First-principles data

Formula & Symmetry & Case & Theory & Remark & Result \\
\hline
Sr2TiCrO6 & Fm-3m & neutral Li interstitial, 40-atom cell & HISS & - & total spin moment per cell 9 Bohr magnetons; maximum local spin moment 2.135 Bohr magnetons \\
K$_{3}$BAs$_{2}$ & C2/c, No. 15 & sulfur at the arsenic position (SAs), 1 in 8 & r²SCAN+D3(BJ)-ATM & - & total spin moment per cell 1 Bohr magnetons; maximum local spin moment 0.216 Bohr magnetons \\
stannite copper zinc germanium selenide & I$\bar{4}$2m, No. 121 & manganese at the germanium position (MnGe), 1 in 4 & DFT (PBEsol) & - & total spin moment per cell 3.005 Bohr magnetons; maximum local spin moment 3.410 Bohr magnetons \\
inverse spinel nickel ferrite & Imma, No. 74 & neutral antisite iron on the nickel sublattice (FeNi), 28-atom cell & DFT (r2SCAN) & - & total spin moment per cell 50 Bohr magnetons; maximum local spin moment 4.075 Bohr magnetons \\
MgIn2GeO6 & R3 & neutral Mg-on-In antisite (site 1 of 2), 40-atom cell & DFT (r2SCAN) & - & total spin moment per cell 1 Bohr magnetons; maximum local spin moment 0.109 Bohr magnetons \\
ilmenite-type calcium stannate & - & platinum at the calcium position (PtCa), 1 in 6 & DFT (PBEsol) & - & total spin moment per cell 2 Bohr magnetons; maximum local spin moment 1.208 Bohr magnetons \\
orthorhombic zinc germanium nitride & Pna2$_{1}$, No. 33 & copper at the zinc position (CuZn), 1 in 8 & DFT (PBEsol) & - & total spin moment per cell 1 Bohr magnetons; maximum local spin moment 0.457 Bohr magnetons \\
cesium yttrium fluoride (CsY$_{2}$F$_{7}$) & Cmmm, No. 65 & neutral vacant fluorine site (VF) (site 2 of 3), 40-atom cell & N12 & doubtful & total spin moment per cell 0.470 Bohr magnetons; maximum local spin moment 0.072 Bohr magnetons \\
L12 CrPt3 & Pm-3m & Sn substituting for Cr, 1 in 8 & N12 & doubtful & total spin moment per cell 19.04 Bohr magnetons \\
CdZnS2 & Pmm2 & As substituting for S (next to 4 Cd), 1 in 12 & DFT (PBEsol) & doubtful & total spin moment per cell 0.224 Bohr magnetons; maximum local spin moment 0.049 Bohr magnetons \\
potassium iron molybdenum oxide (KFeMo$_{2}$O$_{8}$) & P$\bar{3}$m1, No. 164 & neutral vacant oxygen site (VO) (1-fold site), 36-atom cell & r²SCAN+rVV10 & - & total spin moment per cell 13 Bohr magnetons; maximum local spin moment 3.933 Bohr magnetons \\
In4Al2PAs5 & P3m1 & neutral As vacancy (site 2 of 5), 36-atom cell & mBEEF & doubtful & total spin moment per cell 1 Bohr magnetons \\
copper(II) tantalate & Immm, No. 71 & silver at the copper position (AgCu) (site 2 of 2), 1 in 4 & DFT (PBEsol) & doubtful: the cell isn't fully relaxed & total spin moment per cell 2.741 Bohr magnetons; maximum local spin moment 0.581 Bohr magnetons \\
gadolinium thallium sulfide (GdTlS$_{2}$) & R$\bar{3}$m, No. 166 & neutral thallium self-interstitial (Tl$_{\mathrm{i}}$), 28-atom cell & DFT (r2SCAN) & - & total spin moment per cell 48 Bohr magnetons; maximum local spin moment 6.982 Bohr magnetons \\
silver chromium tantalum sulfide (Ag$_{2}$Cr$_{3}$TaS$_{8}$) & P2/m, No. 10 & neutral vacant chromium site (VCr) (site 1 of 2), 28-atom cell & DFT (PBEsol) & not the ground state & total spin moment per cell 12 Bohr magnetons; maximum local spin moment 2.507 Bohr magnetons \\
Cd$_{3}$Zn$_{2}$SSe$_{4}$ & Cm, No. 8 & neutral vacant zinc site (VZn) (site 1 of 2), 30-atom cell & DFT (PBEsol) & doubtful: the moment doesn't fit the electron count, so bands are partly filled on this k-mesh & total spin moment per cell 0.532 Bohr magnetons; maximum local spin moment 0.072 Bohr magnetons \\
wolframite-type InVO4 & P2/c & P substituting for O (2-fold site), 12.5% P & mBJ & - & total spin moment per cell 1 Bohr magnetons; maximum local spin moment 0.887 Bohr magnetons \\
K$_{4}$NaAt$_{5}$ & R$\bar{3}$m, No. 166 & tellurium at the astatine position (TeAt) (site 2 of 3), 1 in 15 & DFT (PBEsol) & - & total spin moment per cell 1 Bohr magnetons; maximum local spin moment 0.680 Bohr magnetons \\
europium platinum silicide (EuPt$_{2}$Si$_{2}$) & C2/m, No. 12 & antimony at the silicon position (SbSi), 1 in 12 & DFT (r2SCAN) & doubtful: the result may have an error that comes from the set-up or the analysis & total spin moment per cell 0.116 Bohr magnetons \\
Sn$_{3}$GeSi$_{6}$ & Cm, No. 8 & phosphorus at the silicon position (PSi) (site 3 of 6), 1 in 18 & DFT (PBEsol) & doubtful & total spin moment per cell 0.287 Bohr magnetons; maximum local spin moment 0.025 Bohr magnetons \\
MgCrPd$_{6}$ intermetallic & Pmmm, No. 47 & vanadium at the chromium position, 1 in 4 & DFT (r2SCAN) & doubtful & total spin moment per cell 2.302 Bohr magnetons \\
wolframite-type magnesium tungstate & P2/c, No. 13 & copper at the magnesium position (CuMg), 25% Cu & PBEsol+U & - & total spin moment per cell 1 Bohr magnetons; maximum local spin moment 0.712 Bohr magnetons \\
magnesium cobalt copper oxide (Mg$_{2}$Co$_{3}$CuO$_{8}$) & R3m, No. 160 & iridium at the cobalt position (IrCo), 1 in 6 & vdW-DF-C09 & doubtful: the moment doesn't fit the electron count, so bands are partly filled on this k-mesh & total spin moment per cell 3.021 Bohr magnetons; maximum local spin moment 0.380 Bohr magnetons \\
NiBiF5 & C2/c & Si substituting for Bi, 1 in 4 & DFT (r2SCAN) & not the ground state & total spin moment per cell 7 Bohr magnetons; maximum local spin moment 1.698 Bohr magnetons \\
triclinic Ba2LaRuO6 (barium lanthanum ruthenium oxide) & No. 2 & substitutional F impurity at the O site (site 3 of 3), substitution level 1/24 & DFT (PBEsol) & not the ground state & total spin moment per cell 11 Bohr magnetons; maximum local spin moment 1.568 Bohr magnetons \\
Gd3InO6 & Cmc21 & Sn substituting for In, 1 in 4 & DFT (r2SCAN) & doubtful & total spin moment per cell 85 Bohr magnetons \\
BaUSi$_{2}$O$_{8}$ & Cmcm, No. 63 & gallium at the silicon position (GaSi), 1 in 4 & TM & - & total spin moment per cell 1.001 Bohr magnetons; maximum local spin moment 0.269 Bohr magnetons \\
magnesium cadmium mercury sulfide (MgCdHgS$_{3}$) & P3m1, No. 156 & gallium at the mercury position (GaHg) (site 2 of 2), 1 in 6 & r²SCAN+D3(BJ) & doubtful: the moment doesn't fit the electron count, so bands are partly filled on this k-mesh & total spin moment per cell 0.556 Bohr magnetons; maximum local spin moment 0.053 Bohr magnetons \\
zinc blende cadmium telluride & F$\bar{4}$3m, No. 216 & hafnium at the cadmium position (HfCd), 1 in 16 & DFT (r2SCAN) & doubtful: the moment doesn't fit the electron count, so bands are partly filled on this k-mesh & total spin moment per cell 1.75 Bohr magnetons; maximum local spin moment 0.913 Bohr magnetons \\
scheelite-type barium tungstate & I4$_{1}$/a, No. 88 & ruthenium at the tungsten position (RuW), 25% Ru & AM05 & - & total spin moment per cell 2 Bohr magnetons; maximum local spin moment 1.038 Bohr magnetons \\
Y3Sc3In2N8 & Pm & neutral In vacancy (site 2 of 2), 32-atom cell & r²SCAN+D3(BJ)-ATM & doubtful: the moment doesn't fit the electron count, so bands are partly filled on this k-mesh & total spin moment per cell 2.708 Bohr magnetons; maximum local spin moment 0.475 Bohr magnetons \\
BaPt2P3 & P21/c & Co substituting for Pt (site 1 of 3), 1 in 8 & DFT-LDA & doubtful & total spin moment per cell 0.465 Bohr magnetons; maximum local spin moment 0.319 Bohr magnetons \\